Simulation summary

[DFT-HSE06] β-Ga2O3 [C2/m], complex of a C-on-O substitution and a Ge-on-Ga substitution: pair binding energy for C_O× + Ge_Ga• ⇌ (C_O–Ge_Ga)• (energy released on pairing) = 0.52 eV, pair binding energy for C_O′ + Ge_Ga• ⇌ (C_O–Ge_Ga)× (energy released on pairing) = 1.15 eV, pair binding energy for C_O′′ + Ge_Ga• ⇌ (C_O–Ge_Ga)′ (energy released on pairing) = 1.70 eV
[DFT-HSE06] α-quartz SiO2, complex of an As-on-Si substitution and an O vacancy defect: pair binding energy for As_Si× + Vac_O× ⇌ (As_Si–Vac_O)× (energy released on pairing) = 2.24 eV, pair binding energy for As_Si′ + Vac_O× ⇌ (As_Si–Vac_O)′ (energy released on pairing) = 1.19 eV
[DFT-HSE06] diamond cubic Si [Fd-3m], complex of N at a substitutional site and Zn at a substitutional site: pair binding energy for N_Si• + Zn_Si′ ⇌ (N_Si–Zn_Si)× (energy released on pairing) = 1.88 eV, pair binding energy for N_Si× + Zn_Si′ ⇌ (N_Si–Zn_Si)′ (energy released on pairing) = 2.09 eV
[DFT-r2SCAN] alpha-Al2O3, complex of a Cl-on-O substitution and the O self-interstitial: pair binding energy for Cl_O• + O_i• ⇌ (Cl_O–O_i)•• (energy released on pairing) = 0.05 eV, pair binding energy for Cl_O• + O_i× ⇌ (Cl_O–O_i)• (energy released on pairing) = 0.40 eV, pair binding energy for Cl_O• + O_i′′ ⇌ (Cl_O–O_i)′ (energy released on pairing) = 1.33 eV
[DFT-r2SCAN] monoclinic HfO2 [P21/c], complex of a C-on-O substitution and a Ta-on-Hf substitution: pair binding energy for C_O••• + Ta_Hf• ⇌ (C_O–Ta_Hf)•••• (energy released on pairing) = -0.39 eV, pair binding energy for C_O•• + Ta_Hf• ⇌ (C_O–Ta_Hf)••• (energy released on pairing) = -0.03 eV, pair binding energy for C_O• + Ta_Hf• ⇌ (C_O–Ta_Hf)•• (energy released on pairing) = 0.36 eV, pair binding energy for C_O′′ + Ta_Hf• ⇌ (C_O–Ta_Hf)′ (energy released on pairing) = 1.31 eV, pair binding energy for C_O′′ + Ta_Hf× ⇌ (C_O–Ta_Hf)′′ (energy released on pairing) = 0.45 eV
[DFT-HSE06] wurtzite GaN [P63mc], Si on Ga's site next to a vacancy of Ga: pair binding energy for EF at the VBM (energy released on pairing) = -0.26 eV, pair binding energy for EF at midgap (energy released on pairing) = 1.06 eV, pair binding energy for EF at the CBM (energy released on pairing) = 1.65 eV, pair binding energy for neutral defects (energy released on pairing) = 2.72 eV
[DFT-r2SCAN] wurtzite AlN [P63mc], complex of a Si-on-Al substitution and a N vacancy defect: pair binding energy for Si_Al• + Vac_N• ⇌ (Si_Al–Vac_N)•• (energy released on pairing) = -0.86 eV, pair binding energy for Si_Al• + Vac_N× ⇌ (Si_Al–Vac_N)• (energy released on pairing) = 0.23 eV, pair binding energy for Si_Al• + Vac_N′ ⇌ (Si_Al–Vac_N)× (energy released on pairing) = 1.28 eV, pair binding energy for Si_Al• + Vac_N′′ ⇌ (Si_Al–Vac_N)′ (energy released on pairing) = 1.82 eV, pair binding energy for Si_Al′ + Vac_N′′ ⇌ (Si_Al–Vac_N)′′′ (energy released on pairing) = 2.62 eV
[DFT-HSE06] m-ZrO2, complex of a Ta-on-Zr substitution and a H interstitial: pair binding energy for Ta_Zr• + H_i• ⇌ (Ta_Zr–H_i)•• (energy released on pairing) = -0.11 eV, pair binding energy for Ta_Zr• + H_i′ ⇌ (Ta_Zr–H_i)× (energy released on pairing) = 0.46 eV, pair binding energy for Ta_Zr× + H_i′ ⇌ (Ta_Zr–H_i)′ (energy released on pairing) = 0.13 eV
[DFT-HSE06] HfZrO4 [Pc], Al on Hf's site next to a vacancy of O, an ordered alloy: pair binding energy for EF at midgap (energy released on pairing) = 1.24 eV, pair binding energy for EF at the CBM (energy released on pairing) = -0.24 eV, pair binding energy for neutral defects (energy released on pairing) = 3.62 eV
[DFT-r2SCAN] 4H-SiC [P63mc], complex of a F-on-C substitution and a F interstitial: pair binding energy for F_C••• + F_i′ ⇌ (F_C–F_i)•• (energy released on pairing) = 4.97 eV, pair binding energy for F_C•• + F_i′ ⇌ (F_C–F_i)• (energy released on pairing) = 3.90 eV, pair binding energy for F_C• + F_i′ ⇌ (F_C–F_i)× (energy released on pairing) = 2.32 eV
[PBE0] beta-Si3N4, complex of an Al-on-Si substitution and a Hf-on-Si substitution (remark: some electrons of Al_Si–Hf_Si(-3) may be the host's own; some electrons of Hf_Si(-2) may be the host's own): pair binding energy for Al_Si′ + Hf_Si′′ ⇌ (Al_Si–Hf_Si)′′′ (energy released on pairing) = -0.83 eV
[DFT-r2SCAN] diamond-cubic Ge [Fd-3m], Ga on Ge's site next to Sn on Ge's site: pair binding energy for Ga_Ge′ + Sn_Ge× ⇌ (Ga_Ge–Sn_Ge)′ (energy released on pairing) = -0.08 eV
[DFT-HSE06] wurtzite ZnO [P63mc], Cu on Zn's site next to In on Zn's site: pair binding energy for Cu_Zn× + In_Zn• ⇌ (Cu_Zn–In_Zn)• (energy released on pairing) = 0.08 eV, pair binding energy for Cu_Zn× + In_Zn• + e⁻ ⇌ (Cu_Zn–In_Zn)× (energy released on pairing) = 0.33 eV